Computed values

MoNi₂Zn (P4/mmm, #123), (1 1 0) surface plane, thickness t = 7.4 Å
functional: r²SCAN
DOS within ~0.2 eV of EF: 0.662 states/eV per atom

MgCu₄P₂ (P4₂/mnm, #136), (0 0 1) surface plane, thickness t = 5.6 Å
functional: r²SCAN
DOS within ~0.2 eV of EF: 0.263 states/eV per atom

Mg5Pd (P4/mmm)
functional: SG4
DOS within ~0.2 eV of EF: 0.348 states/eV per atom

ZrIn₂, film with its surfaces parallel to the (001) planes, ≈14-Å-thick layer
functional: LDA (VWN)
DOS within ~0.2 eV of EF: 0.408 states/eV per atom

D022 MoNi₃ (I4/mmm, #139), (1 0 0) surface plane, thickness t = 5.3 Å
functional: r²SCAN
DOS within ~0.2 eV of EF: 1.084 states/eV per atom

YPdNiIn, film with its surfaces parallel to the (110) planes, t ≈ 9 Å, outermost In atoms replaced with Sn
functional: GGA-PBEsol
DOS within ~0.2 eV of EF: 0.632 states/eV per atom

W2ReS5Se (Cm), sheet, 2 layers
functional: LDA (VWN)
DOS within ~0.2 eV of EF: 0.442 states/eV per atom

PtPdSi (Amm2, #38), (0 1 0) surface plane, thickness t = 3.7 Å
functional: GGA-PBEsol
DOS within ~0.2 eV of EF: 0.485 states/eV per atom

Co2Cu2Al (I4/mmm), (001) surface, 14.2 Å film
functional: DFT-LDA
DOS within ~0.2 eV of EF: 1.180 states/eV per atom
DOS spin polarization near EF: -64.24 %
largest local magnetic moment (spin contribution): 0.707 Bohr magnetons

Na₂Fe₂OSe₂ (I4/mmm, #139), (1 0 0) surface plane, thickness t = 8.0 Å
functional: GGA-PBEsol
DOS within ~0.2 eV of EF: 0.456 states/eV per atom
DOS spin polarization near EF: -57.24 %
largest local magnetic moment (spin contribution): 3.241 Bohr magnetons

Ti5Sn, (100) film, about 8 Å thick, with Hf for the outermost Ti
functional: HSE
DOS within ~0.2 eV of EF: 0.642 states/eV per atom

BaCo₂Si₂ (I4/mmm, #139), (1 0 0) surface plane, thickness t = 7.8 Å
functional: v2-sregTM
DOS within ~0.2 eV of EF: 0.970 states/eV per atom

MgSc₂Fe (P4/mmm, #123), (1 1 0) surface plane, thickness t = 6.6 Å
functional: HSE
DOS within ~0.2 eV of EF: 0.717 states/eV per atom

Ba2PtPdGa6 (R-3m), (11-20) surface, 9.8 Å film
functional: WC
remark: doubtful: the cell's symmetry or starting geometry may have kept it from a lower structure
DOS within ~0.2 eV of EF: 0.439 states/eV per atom

La₂Cr₂CSi₂ (I4/mmm, #139), (1 0 0) surface plane, thickness t = 7.9 Å
functional: GGA-PBEsol
DOS within ~0.2 eV of EF: 0.811 states/eV per atom
DOS spin polarization near EF: 10.26 %
largest local magnetic moment (spin contribution): 1.381 Bohr magnetons

NiSnBi, film with its surfaces parallel to the (112̄0) planes, ~8 Å thick, indexed on the ordered crystal's axes
functional: HSE
remark: doubtful
DOS within ~0.2 eV of EF: 0.307 states/eV per atom

InNiSb (F4̄3m, #216), (1 1 0) surface plane, thickness t = 10.9 Å
functional: HSE
DOS within ~0.2 eV of EF: 0.243 states/eV per atom

Fe₂Co₃, film with its surfaces parallel to the (0001) planes, ~8 Å thick ({111} of the parent cubic lattice)
functional: GGA-PBEsol
DOS within ~0.2 eV of EF: 0.879 states/eV per atom
DOS spin polarization near EF: -68.30 %
largest local magnetic moment (spin contribution): 2.690 Bohr magnetons

Ta₃Ga₂N (P4₁32, #213), (0 0 1) surface plane, thickness t = 5.2 Å
functional: r2SCAN+rVV10
DOS within ~0.2 eV of EF: 0.588 states/eV per atom

NiAgCu2In2 (P3m1), (11-20) surface, 8.8 Å film
functional: HISS
DOS within ~0.2 eV of EF: 0.331 states/eV per atom

Y₂HfP₃ (I4/mmm, #139)
functional: HSE03
DOS within ~0.2 eV of EF: 0.216 states/eV per atom

RhSn₂ (I4/mcm, #140), (1 0 1) surface plane, thickness t = 8.5 Å
functional: r2SCAN+SOC
remark: doubtful
DOS within ~0.2 eV of EF: 0.529 states/eV per atom

Ba₂Zn₂Al (C2/m, #12)
functional: optB88-vdW
DOS within ~0.2 eV of EF: 0.815 states/eV per atom

Ca4Ag2Ga (R-3m)
functional: r²SCAN
DOS within ~0.2 eV of EF: 0.524 states/eV per atom